First-principles data

| Compound | Space group | System | Functional | Remark | Result |
|---|---|---|---|---|---|
| cubic ZrRuIrAl | #216 | point defect Co_Ru, 1/8 substitution | r2SCAN meta-GGA | - | lattice constant a 6.279 angstrom; average distance from the dopant site to its 8 nearest neighbors 2.703 angstrom; per-atom volume change ΔV/V0 -0.266 % |
| triclinic In8PoS7Se4 | #1 | intermediate pair configuration | HSE06 hybrid DFT | - | minimum distance between the two polonium atoms 4.325 angstrom |
| 2H-MoTe2 | P63/mmc | Se substituting for Te, 2.78% Se | r2SCAN+rVV10 | - | lattice constant a 3.535 angstrom; length of lattice vector c 14.17 angstrom; average distance from the dopant site to its 3 nearest neighbors 2.544 angstrom; per-atom volume change ΔV/V0 -0.472 % |
| HfNb2Se6 | - | point defect Sb_Nb in a sheet, 1/6 substitution | vdW-DF3-opt2 | - | electronic density of states near the Fermi level (within about 0.4 eV) 0.412 states/eV per atom |
| (001) inverse trirutile Cr2TeO6 surface | - | 4.6 Å thin film | HSE06 hybrid DFT | - | magnetization M 0.7 μB/atom |
| tetragonal HfMnIr2Co2Al2 | #115 | - | PBEsol+DMFT | - | max. long-lived d moment (PM state) 3.503 Bohr magnetons; maximum short-time (τ = 0) d-shell moment 3.675 Bohr magnetons |
| tetragonal TiTaRuAl5 | #123 | point defect v_Ru (q = 0), 32-atom simulation cell, with respect to the elemental phases | MACE-MPA-0 (machine-learned potential) | - | defect formation energy 1.2 eV |
| Ta4Nb4AsP7 | Cm | neutral Ta-on-Nb antisite (site 3 of 4), 32-atom cell, from the pure elements | PET-OMAD-S (machine-learned potential) | - | defect formation energy 0.1 eV |
| SnGe11 | Pm | Al substituting for Ge (site 1 of 11), 1 in 44 | WC | - | electronic density of states near the Fermi level (within about 0.4 eV) 0.112 states/eV per atom |
| monoclinic Sr4CrFeO6 | #12 | - | r2SCAN meta-GGA | not the ground state; doubtful: the run may have ended in a false, metastable or unconverged electronic or spin state | formation energy -2.6 eV per atom |
| monoclinic GaAl4B3N8 | #8 | point defect N_i (q = 0), 48-atom simulation cell, with respect to the elemental phases | PET-OMat-S (machine-learned potential) | doubtful: the cell isn't fully relaxed | defect formation energy 1.8 eV |
| monoclinic ScPdGa4 | #11 | point defect Pd_Ga (q = 0) (6-fold site), 24-atom simulation cell, with respect to the elemental phases | r2SCAN meta-GGA | - | defect formation energy -1.0 eV |
| VS2N3Br2 | P-1 | neutral N vacancy (site 1 of 3), 32-atom cell | DFT-LDA | - | net spin magnetisation per cell 1.002 Bohr magnetons; maximum local spin moment 0.590 Bohr magnetons |
| Cu6V2S4TeSe3 | Cm | - | PET-MAD-S 1.6 (machine-learned potential) | - | V/N 21 Å³ per atom |
| monoclinic silver carbonate | #11 | point defect Mo_Ag, 1/12 substitution | DFT (PBEsol) | doubtful: the moment doesn't fit the electron count, so bands are partly filled on this k-mesh | net spin magnetisation per cell 4.167 Bohr magnetons; maximum local spin moment 2.016 Bohr magnetons |
| orthorhombic Li2CuAgO4 | #25 | - | r2SCAN meta-GGA | - | formation energy -0.9 eV per atom |
| (010) monoclinic YSc5S6 surface | #12 | 5.5 Å thin film | r2SCAN meta-GGA | - | workfunction 2.8 eV |
| tetragonal Ir4Zn3Si | #139 | point defect In_Zn (14-fold site), 1/12 substitution | vdW-DF-cx | doubtful: it includes the strain energy of another functional's geometry | substitutional energy 0.5 eV |
| (101) tetragonal Ca5Ag surface | #123 | 11.0 Å thin film | HSE06 hybrid DFT | - | electronic density of states near the Fermi level (within about 0.2 eV) 0.959 states/eV per atom |
| monoclinic YAgAl2 | #12 | - | N12 | - | electronic density of states near the Fermi level (within about 0.4 eV) 0.517 states/eV per atom |
| (111) cubic Hf6In2S surface | #225 | 5.3 Å thin film | r2SCAN meta-GGA | - | average nearest-neighbour interatomic distance 2.585 angstrom; extent of the slab's atomic coordinates along the surface normal 2.715 angstrom; minimum interatomic distance 2.409 angstrom |
| tetragonal Ba8Sb5Te | #82 | point defect Te_Sb (q = 0) (site 1 of 2), periodic cell with 28 atoms | optB88-vdW | doubtful: the average over energy may be far from the value at the Fermi level itself, and can even change the other way | electronic density of states near the Fermi level (within about 0.4 eV) 0.563 states/eV per atom |
| orthorhombic Y2ScAu | #44 | - | r2SCAN meta-GGA | - | lattice constant a 3.620 angstrom; b-axis lattice constant 5.175 angstrom; length of lattice vector c 11.11 angstrom; D_calc 6.699 g/cm^3; average nearest-neighbour interatomic distance 2.952 angstrom; minimum interatomic distance 2.798 angstrom |
| (001) tetragonal protactinium tetrachloride surface | #141 | 7.5 Å thin film | DFT (PBEsol) | - | surface energy per unit area 0.1 J/m² |
| Ca2ZnNSb | P21/m | - | DFT (PBEsol) | - | V/N 21 Å³ per atom |
| (110) tetragonal Sc4PtIn3 surface | #123 | 6.8 Å thin film | DFT (PBEsol) | - | theoretical bandgap 0.0 eV |
| Zr3AlC2 MAX phase | #194 | - | HSE06 hybrid DFT | - | electronic density of states near the Fermi level (within about 0.4 eV) 0.219 states/eV per atom |
| orthorhombic Fe2Rh2Pt5 | #69 | - | PET-OMat-S (machine-learned potential) | - | lowest ω_opt(Γ) (< 0 if imaginary) 89.27 1/cm |
| YTlGeBr6 | P312 | (11-20) surface, 3.6 Å film | r2SCAN meta-GGA | doubtful: the cell's symmetry or starting geometry may have kept it from a lower structure | electron affinity (EA) 3.8 eV |
| Ta4Nb3VC8 | P2/m | neutral C interstitial, 32-atom cell, from the pure elements | HSE06 hybrid DFT | doubtful: it includes the strain energy of another functional's geometry | defect formation energy 4.0 eV |
| (11-20) trigonal Ge3Si2C surface | #156 | 7.3 Å thin film | r2SCAN meta-GGA | - | ionization potential (IP) 4.7 eV |
| monoclinic In2Al2PSb3 | #8 | - | PET-MAD-S 1.6 (machine-learned potential) | - | formation energy -0.3 eV per atom |